Computed values

## α-cristobalite SiO2(101) with OSiMe3 and OH coverages of 2.4 and 2.4 nm⁻², F atom (in CHF2; bonded to C; one of 2 alike) of reacted CF2 (turned into CHF2 (with H from the slab, on C)), coverage 0.61 per nm²
HSE06 ΔSCF on r2SCAN+rVV10 geometries results
remark: its lab check passed, but had no case like this; one of several forms of this termination; other products may be lower
F 1s XPS binding energy referred to the vacuum level of the surface before adsorption and calibrated to a single measured peak: 692.16 eV

## non-crystalline Al2O3 carrying 7.2 fluorine atoms per nm² of surface, F atom (bonded to C; one of 2 alike) of intact adsorbed CHF3, coverage 0.90 per nm²
r2SCAN ΔSCF on r2SCAN+rVV10 geometries results
remark: its lab check passed, but had no case like this; one small patch, and a learned potential made the glass; the surface is metastable, as it has a lower form
F 1s XPS binding energy referred to the vacuum level of the surface before adsorption and calibrated to a single measured peak: 695.30 eV

## HfO2 (amorphous, 6.7 surface OH per nm²), F atom (bonded to W; accepting an H bond from O; one of 4 alike) of intact adsorbed WF6, coverage 0.84 per nm²
PBEsol ΔSCF on r2SCAN+rVV10 geometries results
remark: its lab check passed, but had no case like this; one small patch, and a learned potential made the glass; partly dissociated, with a bond stretched by over 18%; a bond of the surface opens
F 1s XPS binding energy referred to the vacuum level of the surface before adsorption and calibrated to a single measured peak: 689.62 eV